r2SCAN+rVV10 gives monoclinic ZrO2, space group P21/c, doped with neodymium (6.25% of cation sites) and containing 1.56% compensating oxygen vacancies (epitaxial constraint: polar phase (001), biaxial strain 0%, orientation of lowest energy for this phase, 1 SQS, Zr30Nd2O63) a mean Born effective charge of Nd of 4.17 e, a mean Born effective charge of Zr of 5.28 e and a mean Born effective charge of O of -2.64 e.
PBEsol + non-self-consistent spin-orbit coupling on rescaled r2SCAN geometries gives a free-standing [100] nanowire (d = 0.97 nm) of orthorhombic PdSi [Pnma, #62] (periodic Pd14Si14 cell of 28 atoms, current parallel to the wire, at 300 K) (remark: not checked against measurements; partly reconstructed from the ideal cut) a ballistic conductance (Fermi level shifted by -0.2 eV) of 2.31 G₀, a ballistic conductance (Fermi level shifted by -0.1 eV) of 3.42 G₀, a ballistic conductance (Fermi level shifted by +0.1 eV) of 3.04 G₀ and a ballistic conductance (Fermi level shifted by +0.2 eV) of 3.95 G₀.
HSE06 on r2SCAN geometries predicts that an O atom (neighbours Zn at 1.94 Å (which has 4 O), In at 2.05 Å (3 O), In at 2.14 Å (5 O); 4.84 Å from the defect) at an O vacancy holding one H (charge 0; as H on metal; the missing O was bonded to 2 In and 2 Zn; nearest metals Zn at 1.8 Å, Zn at 2.1 Å, In at 2.5 Å, In at 2.8 Å and In at 3.1 Å) in amorphous indium zinc oxide with an atomic In:Zn ratio of 2:1 (remark: not checked against measurements; a learned potential made the glass; it may ionize in a larger cell; this form is never the stable one in HSE06) has an isotropic ¹⁷O hyperfine coupling of -68.0 MHz, a principal ¹⁷O hyperfine value (smallest in size) of -55.5 MHz, a principal ¹⁷O hyperfine value (middle in size) of -55.8 MHz and a principal ¹⁷O hyperfine value (largest in size) of -92.8 MHz.
HSE06 on r2SCAN geometries predicts that an O atom (bonded to 1 Ga and 3 Zn at 1.84 to 2.14 Å) in amorphous gallium zinc oxide with an atomic Ga:Zn ratio of 1:2 (non-defective cell, melt-quench realization 6) (remark: such values missed their lab check; a learned potential made the glass) has a quadrupole coupling C_Q of ¹⁷O of 2.56 MHz.
r2SCAN on HSE06 geometries predicts that Fe on Hf's site in HfSiO4 [I41/amd] (charge -2, spin 2, about D2d symmetry, nucleus: O with 1 Si at 1.60 Å, 1 Hf at 2.15 Å and 1 Fe at 2.16 Å, 2.16 Å from the atom with the most spin, mean of 4 alike) (remark: the sign means little, as η is near 1) has a quadrupole coupling eQVzz/h of ¹⁷O of -2.55 MHz.
DFT (r2SCAN) predicts that In interstitial in a-Zn2SiO4 (defect charge +1, EF at mid-gap, mean over cells (lowest-energy site in each)) (remark: not checked against measurements; a learned potential made the glass) has a solution energy (against bulk In) of -0.32 eV and a solution energy (against a free In atom) of -2.72 eV.
r2SCAN on HSE06 geometries predicts that a calcium substitutional on aluminum complexed with a calcium substitutional on aluminum in wurtzite AlN (charge 0, spin 1, about C1 symmetry, nucleus: Al with 4 N at 1.85 to 1.95 Å, 4.93 Å from the atom with the most spin) has a quadrupole coupling eQVzz/h of ²⁷Al of 9.11 MHz and a net spin on the atom (in its Voronoi cell) of -0.002 electrons.
DD-PBE0 gives one F atom replacing one O atom in a-InGaZnO4 at a reduced density of 4.75 g/cm³ (O site originally coordinated by two Ga at 1.86 and 1.89 Å and one In at 2.23 Å) (remark: a learned potential made the glass; not checked against measurements; one site in one model) a Fermi level, counted upwards from the conduction band minimum, at which the ion takes two electrons and parts into a neutral O vacancy and a distant ion (charge +1) of -0.16 eV.
DFT (r2SCAN) gives a titanium substitutional on silicon complexed with a magnesium substitutional on silicon in 4H-SiC (Si_k–Si_k site pair, M(q = -1) = 1 μ_B, M(q = -2) = 0 μ_B) (remark: such values missed their lab check) a relaxation energy (charge -1, from the geometry of charge -2) of 0.23 eV, a Huang Rhys factor (charge -1, from the geometry of charge -2) of 3.3, an effective phonon energy (charge -1, along the -1/-2 configuration coordinate) of 57 meV, a relaxation energy (charge -2, from the geometry of charge -1) of 0.32 eV, a Huang Rhys factor (charge -2, from the geometry of charge -1) of 4.2 and an effective phonon energy (charge -2, along the -1/-2 configuration coordinate) of 67 meV.
r2SCAN ΔSCF on r2SCAN+rVV10 geometries predicts that a Si atom (in C3H9Si; bonded to 3 C, and to O of the surface) of reacted SiMe3Cl (split into C3H9Si (on O) and Cl (on Zr)) on fluorinated monoclinic ZrO2(001), with 7.5 bridging F per nm² (coverage 0.93 per nm²) (remark: its lab check passed, but had no case like this; other products may be lower) has a core-level Si 2p3/2 binding energy (from the vacuum level of the adsorbate-free surface, calibrated to one measured line) of 106.23 eV.
r2SCAN on HSE06 geometries gives Na on C's site in C [Fd-3m] (charge -2, spin 1/2, about C3v symmetry, nucleus: C with 3 C at 1.46 Å and 1 Na at 1.91 Å, 3.15 Å from the atom with the most spin, mean of 3 alike) a net spin on the atom (in its Voronoi cell) of 0.039 electrons.
DD-PBE0 on HSE06 geometries gives a mercury substitutional on tin in rutile SnO2 [P42/mnm, #136] (charge 0, spin 1, about D2h symmetry, nucleus: Hg with 6 O at 2.13 to 2.17 Å, part of the defect and with the most spin) (remark: the isotropic part lacks core polarization) an isotropic ¹⁹⁹Hg hyperfine coupling a of -1503 MHz and an axial ¹⁹⁹Hg hyperfine coupling b (A∥ = a + 2b) of -17.6 MHz.
r2SCAN on r2SCAN+rVV10 geometries predicts that intact adsorbed N2O on clean Cu(100) surface (coverage 0.99 × 10¹⁴ cm⁻²) (remark: at best metastable, as a reacted form is lower) has a work function with the adsorbate of 5.07 eV.
rev-vdW-DF2 gives an ordered monolayer of the carboxylic acid C12H22O2 (R-COOH → RCOO* + H*, R = undec-10-enyl, H* on a surface anion) on clean rutile TiO2(110) (2.61 × 10¹⁴ molecules/cm², 1 per cell) (remark: not checked against measurements; sensitive to the slab's thickness) a reaction energy per molecule (from the uncoated surface and the gas, negative if favourable) of -2.46 eV and a reaction energy per area (from the uncoated surface and the gas, negative if favourable) of -6.4 eV/nm².
transition-state theory with Eckart tunneling on ωB97M-V//ωB97X-D3(BJ) gives the protonolysis reaction RuF5(g) + HBr(g) → RuBrF4(g) + HF(g) (remark: this method missed its lab check on rates; in ωB97M-V at 300 °C it's limited by collisions, so only an upper bound; overstated, as the saddle lies below the reactants) a log10 of the rate constant in cm³ molecule⁻¹ s⁻¹ (100 °C, high-pressure limit) of -9.5, a log10 of the rate constant in cm³ molecule⁻¹ s⁻¹ (200 °C, high-pressure limit) of -9.5, a log10 of the rate constant in cm³ molecule⁻¹ s⁻¹ (300 °C, high-pressure limit) of -9.5 and a log10 of the rate constant in cm³ molecule⁻¹ s⁻¹ (400 °C, high-pressure limit) of -9.7.
DD-RSH-CAM gives a gold substitutional on aluminum in monoclinic Al7GaN8 [Cm, #8] (ordered compound, not a random alloy, Wyckoff site 2a, 4 × N at d_avg = 1.90 Å) (remark: spin-orbit coupling matters here, and is left out; less sure for a partly filled d or f shell) a transition level above valence band (+1/0) of 1.64 eV, a transition level below conduction band (+1/0) of 4.35 eV, a transition level above valence band (0/-1) of 2.42 eV, a transition level below conduction band (0/-1) of 3.57 eV, a transition level above valence band (-1/-2) of 3.21 eV and a transition level below conduction band (-1/-2) of 2.78 eV.
ωB97X-D3(BJ) predicts that gaseous LaCl3(thf)⁻ (doublet, anion of: trichloro(tetrahydrofuran)lanthanum) has a largest Cl-La-O angle of 173 degrees.
r2SCAN+rVV10 on r2SCAN geometries gives the recoil ejection of SiBr3 from the surface of Br-modified Si(100) (13.5 Br atoms/nm² added to the clean p(2×2) buckled-dimer surface) (SiBr3 recoiling as a unit along the outward normal, bound to the surface by 1 Si–Si bond, its Si initially 2.04 Å below the uppermost atom, 1.18 nm² supercell at 0 K) (remark: the same calculation in r2SCAN missed its lab check on differences between elements' cohesive energies) a frozen-atom removal energy (to take neutral SiBr3 far away with every atom frozen) of 2.90 eV.
RPBE//rev-vdW-DF2 predicts that the reaction Ta(CH3)3Cl* → Ta(CH3)2Cl* + CH3* on Al-terminated Al3Ta(110) precovered with 2.9 C2H5 per nm² (1.4 nm² cell) (remark: the saddle has no imaginary mode on a rigid slab; the clean surface was searched harder than the layer) has an energy of the transition state less that on the clean surface, both relative to the gas of 1.07 eV.
hybrid DFT (HSE06) gives a zirconium substitutional on aluminum complexed with a carbon substitutional on oxygen in α-Al2O3 (charge 0, spin 1/2, about C1 symmetry, nucleus: Zr with 5 O at 2.00 to 2.18 Å and 1 C at 2.04 Å, part of the defect, 2.04 Å from the atom with the most spin) (remark: the isotropic part lacks core polarization) an axial ⁹¹Zr hyperfine coupling b (A∥ = a + 2b) of -24.0 MHz.
LAK on r2SCAN geometries predicts that α-Ga2O3:Sn (R-3c) with Sn_Ga on 6.25% of Ga sites, 2.6×10²¹ cm⁻³ (regularly spaced neutral dopants, constrained to the pristine r2SCAN cell, no SO coupling) (remark: the same calculation in HSE06 missed its lab check) has a Fermi level above the valence band edge of 5.412 eV, an optical effective mass of the electrons of 0.548 m_e and a unscreened plasma energy of 2.55 eV.
rev-vdW-DF2 gives O_ad on CoAl(110) (mixed Al/Co termination) (weakest-bound of 3 O_ads per cell (4.4 nm⁻²), lowest-energy site, the rest coadsorbed) a largest displacement of a host atom (in the cell, from all its O atoms together) of 0.33 Å and a strain energy of the host lattice (in the cell, from all its O atoms together) of 0.88 eV.
DFT (r2SCAN) gives a free-standing 1.11 nm thick (001) film of NiSi [Pnma] (16 atomic layers, both faces Si-terminated and cut 0.59 Å above the next Ni layer, with 5.9 H atoms/nm² adsorbed in an ordered layer on the top face, 300 K, current along [010], by projection on atomic spheres) a share of the ballistic conductance (layer 6 from the top, Ni) of 8.6 %, a share of the ballistic conductance (layer 7 from the top, Ni) of 9.0 %, a share of the ballistic conductance (layer 8 from the top, Si) of 2.2 %, a share of the ballistic conductance (layer 9 from the top, Si) of 2.1 %, a share of the ballistic conductance (layer 10 from the top, Ni) of 9.4 % and a share of the ballistic conductance (layer 11 from the top, Ni) of 9.2 %.
rev-vdW-DF2 predicts that an ordered monolayer of the phosphonic acid C8H19O3P (R-PO(OH)2 → RPO3H* + ½ H2, R = octyl) on bare WC(0001), ending in W (3.42 × 10¹⁴ molecules/cm², 1 per cell) (remark: this kind of calculation missed its lab check; such changes were mostly too negative) has a change in work function on coating of -2.53 eV.